crystal; case; method; remark; E_vac − E_CBM [eV]
MoSeTe; 2D sheet; r2SCAN; doubtful; 3.63
Sn₂GeMgO₄; 2D sheet, uniaxial Δa/a0 = +0.8%, with a the shortest lattice vector; PBEsol; doubtful; 2.12
ordered W₀.₅Mo₀.₅O₃; 2D sheet, uniaxial Δa/a0 = -2.4%, with a the shortest lattice vector; PBE; doubtful; 6.75
GeTe; 2D sheet; PBEsol; -; 3.46